Task: estimate the r²SCAN+rVV10 result for the (110) surface of Hg3BeS4 (I-42m).
Answer: surface energy γ 0.47 J m⁻²

Task: estimate the r²SCAN+rVV10 result for the (103) surface of Li2HgTl (P4/mmm).
Answer: surface energy γ 0.71 J m⁻²

Q: What does r²SCAN+rVV10 give for the (11-22) surface of Ti2SnO6 (P-31m)?
A: The surface energy γ is 1.40 J m⁻².

Q: What does r²SCAN+rVV10 give for the PdIn₃Sn₄ (114) surface (I4/mmm) (remark: perhaps lowered by a distortion)?
A: The surface energy γ is 0.21 J m⁻².

Task: estimate the r²SCAN+rVV10 result for the beta-NaFeO2-type LiInS₂ (011) surface.
Answer: surface energy γ 0.69 J m⁻²

Q: What does r2SCAN give for the PdSnS (201) surface (P2₁3)?
A: The surface energy γ is 0.94 J m⁻².

Task: estimate the r2SCAN result for the Y₃CoO₆ (213̄1) surface (R3̄) (NM calculation).
Answer: surface energy γ 1.33 J m⁻²

Task: estimate the r2SCAN result for the CuRuO₄ (112) surface (Pnc2).
Answer: surface energy γ 0.87 J m⁻²

Task: estimate the r2SCAN result for the Sr₅Zn₆ (010) surface (Cmmm).
Answer: surface energy γ 0.37 J m⁻²

Q: What does r2SCAN give for the (010) surface of Pd5Te2 (C2/m)?
A: The surface energy γ is 0.63 J m⁻².

Task: estimate the r²SCAN+rVV10 result for the (170) surface of CaNiIn2 (Cmcm) (no spin).
Answer: surface energy γ 1.03 J m⁻²

Q: What does r2SCAN give for the La₂SnO₅ (110) surface (Pnma)?
A: The surface energy γ is 0.90 J m⁻².

Q: What does r²SCAN+rVV10 give for the BaZn₃Al₂ (001) surface (Cmcm)?
A: The surface energy γ is 0.95 J m⁻².

Task: estimate the r²SCAN+rVV10 result for the TaVC (101) surface (P2/m).
Answer: surface energy γ 3.32 J m⁻²

Q: What does r2SCAN give for the (01-12) surface of Hf2AuAl3 (R-3m)?
A: The surface energy γ is 1.95 J m⁻².

Task: estimate the r2SCAN result for the KC₂O₂N₅ (112) surface (P1̄).
Answer: surface energy γ 0.10 J m⁻²